Simulation summary

(010) SrPt2InSb surface [P2_1/m], 6.8 Å thick layer by HSE → work function 3.82 eV
(110) TaNbWRu surface [F-43m], 9.0 Å thick layer by HSE → work function 4.64 eV
SnTe5, thin film exposing the (100) face, thickness ≈ 11 Å by r²SCAN → work function 5.29 eV
(100) Ta2Si surface [Pnma], 10.1 Å thick layer by GGA-PBEsol → work function 3.84 eV
(11-20) HfZr2TiN4 surface [P3m1], 7.7 Å thick layer by GGA-PBEsol → work function 3.80 eV
(001) Hf2N surface [Pnnm], 8.0 Å thick layer by optB88-vdW → work function 3.49 eV
(100) La5NiTe2 surface [Pbam], 8.1 Å thick layer by r²SCAN → work function 2.76 eV
(111) Ni2Si surface [Fm-3m], 15.2 Å thick layer by LDA → work function 4.54 eV [experimental value: Ni2Si (Pnma): work function 4.9 eV]
SrAg2SbAs [P4/nmm], (100) surface, 6.9 Å film by r²SCAN → work function 4.29 eV
(110) Ta2MoPd surface [P4/mmm], 6.9 Å thick layer by HSEsol → work function 4.74 eV
(010) PdIn2 surface [Fddd], 7.4 Å thick layer by HSE → work function 4.18 eV
Ag4TeSe5 [I4/m], (110) surface, 18.5 Å film by LDA → work function 5.16 eV
CoNi3Cu2, thin film exposing the (0001) face, thickness ≈ 12 Å by r²SCAN → work function 5.17 eV
(110) Fe5CoNi4 surface [P4/mmm], 3.5 Å thick layer by HSE → work function 4.29 eV
(10-10) YPd2Si surface [P6_3/mmc], 3.7 Å thick layer by GGA-PBEsol → work function 3.59 eV
(11-20) Hf2ZrNbN4 surface [P-6m2], 4.6 Å thick layer by r²SCAN → work function 3.87 eV
(110) Y5Te surface [P4/mmm], 8.0 Å thick layer by GGA-PBEsol → work function 3.11 eV
Fe2Ir [Cmcm], (001) surface, 4.0 Å film by HSE (remark: not the ground state; doubtful) → work function 4.77 eV
(101) Ba5CaMg4 surface [P4/mmm], 12.7 Å thick layer by MS0 → work function 2.60 eV
Mg3Y3CuSi2 [P-62m], (10-10) surface, 12.4 Å film by GGA-PBEsol → work function 3.04 eV
(001) HfAg surface [P4/nmm], 19.6 Å thick layer by r²SCAN → work function 4.30 eV
Ti2CuAl3 [P63/mmc], (10-10) surface, 13.3 Å film by HSE → work function 4.06 eV
(100) PtTe5 surface [Cmmm], 8.2 Å thick layer by GGA-PBEsol → work function 4.72 eV
As2Se3, Si incorporated on the As sublattice (6-fold site) in a sheet, 6.25% Si-doped by GGA-PBEsol → work function 4.38 eV
(100) CaZn2Si2 surface [I4/mmm], 8.3 Å thick layer by HSE → work function 3.57 eV
LaYCo2 [Amm2], (010) surface, 10.0 Å film by r²SCAN → work function 3.10 eV
(10-10) MgLaPd surface [P-62m], 19.8 Å thick layer by GGA-PBEsol → work function 2.82 eV
(100) PdCuAsO surface [P4/nmm], 7.8 Å thick layer by HSE → work function 5.07 eV
(010) Y5S6 surface [C2/m], 17.3 Å thick layer by LDA → work function 3.25 eV
(11-20) BaZnGa surface [P6_3/mmc], 4.4 Å thick layer by GGA-PBEsol → work function 2.88 eV
(110) WAl surface [P4/nmm], 11.5 Å thick layer by r²SCAN+SOC → work function 4.71 eV
TiPo [P63/mmc], (10-10) surface, 12.9 Å film by MS1 → work function 3.86 eV